Calculated properties

compound  symmetry  system  method  result
MnCoS₂  P4̄m2  -  r²SCAN  magnetization M 0.50 μ_B/atom
L21 SnZrCo₂  -  double counting: fixed, kelvin: 600  PBEsol+DMFT at 600 K with a fixed double counting, paramagnetic  paramagnetic DMFT band gap 0.0 eV; mass renormalisation factor within DMFT 2.2; γ_DMFT per f.u. 28.7 mJ/(mol K²); max. long-lived local moment mz (DMFT, PM phase) 0.6 μ_B; maximum instantaneous local moment along a single axis (DMFT) 1.47 μ_B
monoclinic scheelite VBiO₄  -  -  GGA-PBE  magnetization M 0.00 μ_B/atom
Sc₄BiTe₃  P6̄m2  no spin  r²SCAN  E_form -1.23 eV per atom